DFT results

## orthorhombic RuW (Pmma)
DFT-HSE06 results
volume: 15 Å³ per atom

## CaAg2Ge2 (I4/mmm), +4.5% biaxial strain in the (001) plane
DFT-r2SCAN results
density of states within about 0.2 eV of the Fermi level: 0.303 states/eV per atom
energy relative to the unstrained cell: 22.49 meV/atom
mean in-plane stress, positive in tension: 3.680 GPa

## C28H16S2 (P21/c), at 4.5 GPa
HISS results
theoretical smallest direct gap: 2.809 eV

## tetragonal NiRu$_8$ (I4/mmm)
PET-OMat-S (machine-learned potential) results
volume: 14 Å³ per atom

## hexagonal GeHfPt (P$\bar{6}$2m)
DFT-PBEsol results
volume: 17 Å³ per atom

## orthorhombic CsI$_4$MgRb (Cmcm)
DFT-HSE06 results
volume: 46 Å³ per atom

## In4Al3P5As2 (R3m), +3% uniaxial strain along [11-20]
DFT-HSE06 results
lattice constant c: 69.72 Å
density: 4.109 g/cm³
mean distance to the nearest neighbour: 2.455 Å
shortest distance from As to its first shell of neighbours: 2.444 Å
longest distance from As to its first shell of neighbours: 2.642 Å
mean transverse strain: -0.760 %

## Ca2Ni6Cu3Ag (Imm2), +1.5% uniaxial strain along [001], other dimensions held
DFT-PBEsol results
theoretical band gap: 0.0 eV

## YSc4GaN6 (P3m1), on the lattice of YSc4InN6
MACE-MPA-0 (machine-learned potential) results
bulk modulus: 150 GPa

## Pb2RuTaO6 (P4/mmm), at 5 GPa
HSEsol results
theoretical band gap: 0.0 eV

## triclinic C$_2$ClNO (P$\bar{1}$)
rev-vdW-DF2 results
remark: doubtful
hole mass (harmonic mean over directions): 4.233 m_e

## monoclinic Pt$_3$SnTe$_8$ (P2/m), -3% biaxial strain in the (010) plane
DFT-PBEsol results
remark: doubtful: it relaxed to a cell whose proportions differ from the given one's by over 8%
theoretical band gap: 0.0 eV

## hexagonal TeZn (P6$_3$/mmc), at 4 GPa
DFT-r2SCAN results
reflectance at 589 nm: 30.01 %
refractive index at 589 nm: 3.398
extinction coefficient at 589 nm: 0.277
refractive index at 193 nm: 1.280
extinction coefficient at 193 nm: 2.196
experimental value: TeZn (sphalerite, F-43m) at ambient pressure: refractive index = 2.71 (298 K, average between LO phonon and gap (n infinity))

## orthorhombic BaO$_3$Si (P2$_1$2$_1$2$_1$), -3.6% biaxial strain in the (100) plane, other dimensions held
M05 results
theoretical band gap: 8.1 eV

## orthorhombic N$_2$OTaY (Ima2)
RPA@r2SCAN results
remark: doubtful: it includes the strain energy of another functional's geometry
energy relative to the Fmmm structure: -39.68 meV/atom

## trigonal BaIn$_4$O$_8$Sr (P$\bar{3}$1m)
SevenNet-l3i5 (machine-learned potential) results
lowest optical phonon at the zone centre (negative if imaginary): -145.8 cm⁻¹

## tetragonal AlNaSe$_2$ (I$\bar{4}$2d), +1.6% uniaxial strain along [110], other dimensions held
DFT-PBEsol results
hole mass (harmonic mean over directions): 0.553 m_e
energy relative to the unstrained cell: 0.953 meV/atom
uniaxial stress, positive in tension: 0.744 GPa

## CrSbO4 (Cmmm)
r2SCAN+SOC results
net magnetic moment: 0.5 μB per atom

## tetragonal CuIr$_4$NiW$_2$ (P4/nmm), +1.5% biaxial strain in the (001) plane
DFT-PBEsol results
volume: 14 Å³ per atom

## BaW7O9 (P4/mmm), on the lattice of BaNb7O9
DFT-PBEsol results
density of states within about 0.4 eV of the Fermi level: 0.587 states/eV per atom

## Ti9Al3C2N (P-3m1)
DFT-r2SCAN results
volume: 14 Å³ per atom

## 1T-Se$_2$Zr
rev-vdW-DF2 results
volume: 25 Å³ per atom

## fluorite-type CoSi$_2$
DFT (LDA) results
density of states within about 0.2 eV of the Fermi level: 0.334 states/eV per atom
mean Fermi velocity: 7.682 10⁵ m/s
shear modulus (Hill average): 78.15 GPa
Young's modulus (Hill average): 207.7 GPa
elastic constant C11: 275.7 GPa
elastic constant C12: 165.3 GPa
experimental value: Young's modulus = 160 GPa, C11 = 225 GPa (single crystal, 298 K, ultrasonic), C12 = 138 GPa (single crystal, 298 K, ultrasonic)

## tetragonal Nb$_4$Ni$_3$PtSi$_8$ (I$\bar{4}$2m)
N12 results
density of states within about 0.4 eV of the Fermi level: 0.557 states/eV per atom

## B4NP2Sb (P3m1)
r2SCAN+rVV10 results
remark: doubtful: it includes the strain energy of another functional's geometry
formation energy: 0.1 eV per atom

## orthorhombic Al$_3$Ga$_2$P$_8$Sc$_3$ (Cmm2), -1.6% biaxial strain in the (001) plane
DFT-PBEsol results
mean electron effective mass: 0.34 electron masses

## tetragonal Al$_3$Ir$_4$MgRh$_4$Zn$_4$ (P$\bar{4}$2m)
DFT (LDA) results
theoretical band gap: 0.0 eV

## tetragonal Cu$_4$Hf$_3$Nb (P4/mmm)
MACE-MPA-0 (machine-learned potential) results
volume: 16 Å³ per atom

## Sr2SnI6 (R-3m)
DFT-r2SCAN results
mean electron effective mass: 0.43 electron masses

## CaSn2ZnO4 (Imm2)
SevenNet-l3i5+D3(BJ) (machine-learned potential) results
remark: without LO-TO splitting
highest zone-center phonon frequency: 516 cm⁻¹

## orthorhombic Ag$_2$AsCs$_4$P (Amm2)
DFT-PBEsol results
hole mass (harmonic mean over directions): 0.928 m_e

## AgFeBr2I2 (C2)
DFT-HSE06 results
volume: 40 Å³ per atom